{"compound": "fluorinated monoclinic ZrO2(-111), with 18.0 F per nm²", "system": "reaction Zr* + 4 F* + 3 HI(g) → Zr vacancy + ZrFI3(g) + 3 HF(g) at a top Zr atom (originally bonded to 6 F; already out on the surface, 6.4 Å from its lattice site), in a rebuilt form of the surface, 1.33 nm² cell", "method": "ωB97M-V//r²SCAN+rVV10", "remark": "r2SCAN+rVV10 missed its lab check on which materials etch; the surface has many rebuilt forms, and lower ones may exist; the surface is metastable, as it has a lower form", "overall reaction energy per atom removed [eV]": 3.59}
{"compound": "LaCl3(10-10)", "system": "reaction La* + 3 Cl* + 2 NMe3(g) → La vacancy + LaCl3(NMe3)2(g) at a top La atom (originally bonded to 8 Cl), 1.96 nm² cell", "method": "RPBE//r²SCAN+rVV10", "remark": "not checked against measurements", "overall reaction energy per atom removed [eV]": 0.59}
{"compound": "bulk Sc2O3", "space_group": "Ia-3", "system": "etch reaction 1/2 Sc2O3(s) + 3 CH3COOH(g) → Sc(CH3COO)3(g) + 1.5 H2O(g)", "method": "ωB97M-V//r²SCAN+rVV10", "remark": "only r2SCAN+rVV10 has a lab check's verdict", "overall reaction energy per atom removed [eV]": 0.62}
{"compound": "CuCl(110) slab", "system": "reaction Cu* + Cl* + H(Me2amd)(g) → Cu vacancy + Cu(Me2amd)(g) + HCl(g) (Me2amd = N,N'-dimethylacetamidinate) at a top Cu atom (originally bonded to 3 Cl), cell area 1.60 nm²", "method": "RPBE//r²SCAN+rVV10", "remark": "r2SCAN+rVV10 missed its lab check on which materials etch; the whole slab distorted, so it may not be the real surface", "overall reaction energy per atom removed [eV]": 2.62}
{"compound": "MnCl2(10-14) slab", "system": "reaction Mn* + 2 Cl* + 2 C2H6(g) → Mn vacancy + Mn(C2H5)2(g) + 2 HCl(g) at a top Mn atom (originally bonded to 5 Cl), cell area 1.58 nm²", "method": "HSE06-D3(BJ)//r²SCAN+rVV10", "remark": "r2SCAN+rVV10 missed its lab check on which materials etch", "overall reaction energy per atom removed [eV]": 7.65}
{"compound": "ScF3 (100) facet at its site of sixfold coordination", "system": "reaction Sc* + 3 F* + TMEDA(g) → Sc vacancy + ScF3(TMEDA)(g) (TMEDA = tetramethylethylenediamine) at a top Sc atom (originally bonded to 6 F), cell area 1.62 nm²", "method": "HSE06-D3(BJ)//r²SCAN+rVV10", "remark": "not checked against measurements; includes a rearrangement of the surface; the vacancy's form may be peculiar to r2SCAN+rVV10", "overall reaction energy per atom removed [eV]": 2.82}
{"compound": "6-coordinate surface site on α-AlF3(01-12)", "system": "reaction Al* + 3 F* + 3 HCl(g) → Al vacancy + AlCl3(g) + 3 HF(g) at a top Al atom (originally bonded to 6 F), cell area 1.92 nm²", "method": "r²SCAN+rVV10", "remark": "this method missed its lab check on which materials etch", "overall reaction energy per atom removed [eV]": 6.43}
{"compound": "β-ZrF4(100) carrying one extra ZrF4 formula unit", "system": "reaction Zr* + 4 F* + H2O(g) → ZrF3(OH)(g) + HF(g) at the added Zr atom (originally bonded to 6 F), cell area 1.54 nm²", "method": "RPBE//r²SCAN+rVV10", "remark": "r2SCAN+rVV10 missed its lab check on which materials etch", "overall reaction energy per atom removed [eV]": 0.36}
{"compound": "SrF2 bulk phase", "space_group": "Fm-3m", "system": "etch reaction SrF2(s) + 2 Hacnac(g) → Sr(acnac)2(g) + 2 HF(g) (acnac = 4-iminopent-2-en-2-olate)", "method": "RPBE//r²SCAN+rVV10", "remark": "only r2SCAN+rVV10 has a lab check's verdict", "overall reaction energy per atom removed [eV]": 3.48}
{"compound": "CuCl2 bulk phase", "space_group": "C2/m", "system": "etch reaction CuCl2(s) + Htfac(g) → CuCl(tfac)(g) + HCl(g) (tfac = trifluoroacetylacetonate)", "method": "rev-vdW-DF2//r²SCAN+rVV10", "remark": "only r2SCAN+rVV10 has a lab check's verdict", "overall reaction energy per atom removed [eV]": 1.39}
{"compound": "bulk CaF2", "space_group": "Fm-3m", "system": "etch reaction CaF2(s) + HNMe2(g) → CaF(NMe2)(g) + HF(g)", "method": "ωB97M-V//r²SCAN+rVV10", "remark": "only r2SCAN+rVV10 has a lab check's verdict", "overall reaction energy per atom removed [eV]": 6.28}
{"compound": "bulk SnF4", "space_group": "I4/mmm", "system": "etch reaction SnF4(s) + 4 H2(g) → SnH4(g) + 4 HF(g)", "method": "RPBE//r²SCAN+rVV10", "remark": "only r2SCAN+rVV10 has a lab check's verdict", "overall reaction energy per atom removed [eV]": 1.49}